DFT results

Task: estimate the r2SCAN result for the (10-10) face of Mg5Pd2 [P63/mmc] (outermost layer half a plane of Mg, subsurface Mg).
Answer: shift of the outer Mg atoms toward the vacuum, relative to the slab midplane -0.07 Å

Q: What does r2SCAN give for the (010) face of TeO2 [Ima2] (outermost layer O, subsurface TeO2)?
A: The shift of the outer O atoms toward the vacuum, relative to the slab midplane is 0.34 Å.

Q: What does r2SCAN+U give for the (110) face of MnCrSnO6 [P42nm] (outermost layer 2 O, subsurface O)?
A: The shift of the outer O atoms toward the vacuum, relative to the slab midplane is -0.07 Å.

Q: What does r2SCAN give for the (011) face of Ba2GeO4 [P21/c] (outermost layer 2 O, subsurface Ba)?
A: The shift of the outer O atoms toward the vacuum, relative to the slab midplane is -0.20 Å.

Q: What does r2SCAN give for the (100) surface of sulvanite Cu3NbSe4 [P-43m] (ending in half a plane of Cu over 2 Se)?
A: The shift of the outer Cu atoms toward the vacuum, relative to the slab midplane is -0.32 Å.

Q: What does r2SCAN give for the (11-1) face of pavonite (AgBi3S5) (outermost layer S, subsurface BiS)?
A: The shift of the outer S atoms toward the vacuum, relative to the slab midplane is -0.17 Å.

Q: What does r2SCAN+rVV10 give for the (100) face of CuSb2F12 [P-1] (outermost layer F, subsurface F)?
A: The shift of the outer F atoms toward the vacuum, relative to the slab midplane is 0.05 Å.

Task: estimate the r2SCAN result for the (001) face of α-Zr(SO4)2 (outermost layer half a plane of O, subsurface O, SO2, O, Zr, S, O, 2 O, 2 O, O, S, Zr, O, SO2, O and 2 O).
Answer: shift of the outer O atoms toward the vacuum, relative to the slab midplane 0.14 Å

Task: estimate the r2SCAN result for the (010) surface of Cu2ZnGeTeS3 [Cm] (ending in S over Cu).
Answer: shift of the outer S atoms toward the vacuum, relative to the slab midplane 0.04 Å

Task: estimate the r2SCAN result for the (100) face of orthorhombic MnP (outermost layer half a plane of Mn, subsurface P).
Answer: shift of the outer Mn atoms toward the vacuum, relative to the slab midplane 0.04 Å

Task: estimate the r2SCAN result for the (110) face of B1 ScN (outermost layer half a plane of ScN, subsurface ScN).
Answer: shift of the outer Sc atoms toward the vacuum, relative to the slab midplane -0.21 Å and shift of the outer N atoms toward the vacuum, relative to the slab midplane -0.18 Å

Q: What does r2SCAN give for the (010) face of BeSiAsP [Cc] (outermost layer SiAs, subsurface BeP)?
A: The shift of the outer Si atoms toward the vacuum, relative to the slab midplane is -0.43 Å and the shift of the outer As atoms toward the vacuum, relative to the slab midplane is 0.12 Å.